* monoclinic TaW5 intermetallic (C2/m): EAM (force field) (remark: without LO-TO splitting) highest Γ-point phonon frequency 226 cm⁻¹
* trigonal magnesium nickel oxide (Mg2NiO3) (P-3m1): rigid-ion Morse (force field) second-order elastic constant C44 103.4 GPa, Hill-averaged Poisson ratio 0.250, longitudinal sound speed in the polycrystalline material 8.333 km s⁻¹, speed of sound (shear waves, polycrystal) 4.809 km s⁻¹, Debye temperature Θ_D from the average sound velocity 752.9 K